First-principles data

At the GGA-PBEsol level, the $\mathrm{Ag_{Ni}}$ defect (site 3 of 5) in rhombohedral Pt$_{3}$Ni$_{5}$ in No. 160 (5% Ag substitution) shows a lattice constant a of 2.650 Å, a unit-cell parameter c of 49.99 Å, an average of the 12 shortest interatomic distances from the doping site of 2.600 Å and a volumetric strain based on volume per atom of 1.302 %.

At the r²SCAN level, the neutral $\mathrm{Mg_{In}}$ defect in hexagonal Mg$_{3}$Rh$_{2}$PdIn$_{3}$ in No. 189 (simulation box of 27 atoms) shows a mean outward relaxation of the nearest neighbours around the defect of -0.004 Å and a max. displacement of host atoms of 0.033 Å.

At the MS0 level, a neutral Se interstitial in Y4TeSe2 in R-3m (28-atom cell, from the pure elements) (remark: doubtful: it includes the strain energy of another functional's geometry) shows a formation energy of -3.26 eV.

At the GGA-PBEsol level, the $\mathrm{Ga_{Zn}}$ defect in tetragonal Sr$_{4}$Zn in No. 139 (sublattice concentration 1/5) shows a near-Fermi-level density of states (DOS, window half-width ≈ 0.4 eV) of 1.081 states/eV per atom.